Computed values

Q: What does DFT (r2SCAN) give for the neutral point defect Zn(P) (5-fold site) in Ca2Ir4ZnP3 [P-4m2, No. 115] (30-atom cell)?
A: The mean density of states in a window of roughly ±0.4 eV centred on E_F is 0.339 states/eV per atom.

Task: estimate the DFT (PBEsol) result for the (110) face of Nb3Ni2 [I4/mmm, No. 139] (4.5 Å film).
Answer: mean density of states in a window of roughly ±0.2 eV centred on E_F 1.226 states/eV per atom